compound & symmetry & system & method & remark & result \\
\hline
La$_4$Te$_7$ & Cmm2 & neutral Te monovacancy (V$_{Te}$) (6-fold site), supercell size: 33 atoms & r2SCAN+D3(BJ)-ATM & - & average DOS within approximately ±0.4 eV of the Fermi level 0.198 states/eV per atom \\
V3Nb2Cr2 & C2/m & - & r2SCAN meta-GGA & - & average DOS within approximately ±0.4 eV of the Fermi level 1.130 states/eV per atom \\
Sc$_7$Hf$_2$ & P$\bar{3}$1m & substitutional Y on the Sc site (Y$_{Sc}$) (next to 2 Hf and 10 Sc), with 14.3% yttrium & WC & - & average DOS within approximately ±0.4 eV of the Fermi level 1.595 states/eV per atom \\
Zr$_3$CoSi$_3$ & C2/m & - & BEEF-vdW & - & average DOS within approximately ±0.4 eV of the Fermi level 0.558 states/eV per atom \\
NbCrPt$_6$ & P4/mmm & neutral H interstitial (H$_{i}$), supercell size: 32 atoms & r2SCAN meta-GGA & - & average DOS within approximately ±0.4 eV of the Fermi level 0.640 states/eV per atom; spin polarization ratio near the Fermi energy 46.12 %; M$_{tot}$ per cell 15.29 μ_B; maximum site-projected spin moment 3.577 μ_B \\
ScCu$_6$Si$_2$ & P4/mmm & - & optB88-vdW & - & average DOS within approximately ±0.4 eV of the Fermi level 0.342 states/eV per atom \\
La$_3$RhPt$_2$Sn$_3$ & P31m & neutral Sn monovacancy (V$_{Sn}$), supercell size: 27 atoms & optB88-vdW & - & average DOS within approximately ±0.4 eV of the Fermi level 0.532 states/eV per atom \\
LaOs$_2$B$_2$ & Fddd & - & rev-vdW-DF2 & - & average DOS within approximately ±0.4 eV of the Fermi level 0.458 states/eV per atom \\
Sc$_4$PdNi$_2$Ag & R$\bar{3}$m & - & HSE06 hybrid DFT & - & average DOS within approximately ±0.4 eV of the Fermi level 0.531 states/eV per atom \\
barium cuprate & P3$_1$21 & neutral O self-interstitial (O$_{i}$), supercell size: 36 atoms & HISS & - & average DOS within approximately ±0.4 eV of the Fermi level 0.197 states/eV per atom \\
IrZn$_{15}$ & P$\bar{6}$m2 & substitutional Cd on the Zn site (Cd$_{Zn}$) (site 1 of 5), 1 out of 45 & r2SCAN+SOC & - & average DOS within approximately ±0.4 eV of the Fermi level 0.223 states/eV per atom \\
Mg$_2$FeCo$_3$ & R$\bar{3}$m & neutral Fe monovacancy (V$_{Fe}$), supercell size: 24 atoms & PBEsol+SOC & - & average DOS within approximately ±0.4 eV of the Fermi level 1.077 states/eV per atom; M$_{tot}$ per cell 23.46 μ_B; maximum site-projected spin moment 2.446 μ_B; largest orbital moment magnitude on any atom 0.090 μ_B \\
Ta2WMo2Si3 & C2/c & neutral Si vacancy (next to 4 Mo, 2 Si and 4 Ta), 32-atom cell & r2SCAN meta-GGA & - & average DOS within approximately ±0.4 eV of the Fermi level 0.512 states/eV per atom \\
perovskite NaOsO$_3$ & - & - & vdW-DF-cx & - & average DOS within approximately ±0.4 eV of the Fermi level 0.625 states/eV per atom \\
Nb$_8$Al & Fmmm & - & r2SCAN meta-GGA & - & average DOS within approximately ±0.4 eV of the Fermi level 1.016 states/eV per atom \\
Ta2V3W & R-3m & neutral O interstitial, 24-atom cell & r2SCAN meta-GGA & doubtful: the average over energy may be far from the value at the Fermi level itself, and can even change the other way & average DOS within approximately ±0.4 eV of the Fermi level 0.572 states/eV per atom \\